According to DFT (r2SCAN), Al/Ta co-substituted Pca2₁ HfO2 (Al on 6.25% of cation sites, Ta on 6.25% of cation sites) ((001) epitaxial film, biaxial strain of 0%, alloy modelled by one Hf28Al2Ta2O64 SQS, spatially uniform switching by oxygen transit through the metal planes, via Pbcm) (remark: the same calculation in r2SCAN+rVV10 missed its lab check; real films switch at far lower fields) has an E_c,int from the path's maximum slope, forward direction of 17.8 MV/cm and an ideal coercive field from the steepest point of the switching energy profile, backward of 17.6 MV/cm.